PET-OMAD-S (machine-learned potential) run on tetragonal ordered Hf₀.₅Zr₀.₅O₂ (space group P4̄m2, #115) finished: V/N = 11 Å3/atom
PET-OMAD-S+D3(BJ) (machine-learned potential) run on monoclinic Li₅AgCl₆ (space group C2/m, #12) (remark: without LO-TO splitting) finished: highest phonon wavenumber at q = 0 (without LO–TO splitting) = 415 cm-1
r²SCAN+D3(BJ) run on Sr2ScTaO6 (space group C2/c) finished: electron effective mass = 0.69 m_e
PBEsol run on L21 Ni₂MnGa finished: net magnetic moment μ = 1.0 μB per atom [experiment: saturation moment per atom = 1.04 μB]
RPBE run on tetragonal Ba₂CuWO₆ (space group I4/mmm, #139) (remark: doubtful: it includes the strain energy of another functional's geometry) finished: heat of formation = -2.2 eV per atom
LDA run on rhombohedral AgGaOS (space group R3m, #160) finished: density of electronic states g(E) within roughly 0.2 eV on either side of the Fermi level = 0.119 states/eV per atom
PET-OMAD-S (machine-learned potential) run on Ge5Si7 (space group P3m1), +2% uniaxial strain along [1-100] finished: V/N = 21 Å3/atom
PBEsol run on monoclinic YSc₂AlN₄ (space group Cm, #8), +1% biaxial strain in the (001) plane finished: V/N = 12 Å3/atom